Computed values

Calculations on V2MoRh (P4/mmm) with PBEsol yield a volume of 13.6 A^3/atom.